- NbV2Sn6 in C222: PET-OMat-S (machine-learned potential) Hill shear modulus 55.52 GPa, E_VRH 139.2 GPa, ν_VRH 0.254, polycrystalline longitudinal elastic wave velocity vl 4.519 km/s, transverse acoustic velocity vT in polycrystalline form 2.595 km/s, θD^el 314.6 K
- tetragonal TaNbPd₃ in P4mm: PET-OMat-S (machine-learned potential) Hill shear modulus 38.98 GPa, E_VRH 109.4 GPa, c11 219.7 GPa, c12 217.9 GPa, c13 131.7 GPa, c33 294.1 GPa
- rhombohedral NaCdCl₃ in R3̄: MACE-MPA-0 (machine-learned potential) Hill shear modulus 9.12 GPa, E_VRH 24.31 GPa, c11 40.47 GPa, c12 20.66 GPa, c13 16.44 GPa, c33 32.25 GPa
- Fe4CoIn5 in P4/mmm: SevenNet-l3i5 (machine-learned potential) Hill shear modulus 26.78 GPa, E_VRH 75.66 GPa, c11 155.0 GPa, c12 143.9 GPa, c13 140.0 GPa, c33 145.3 GPa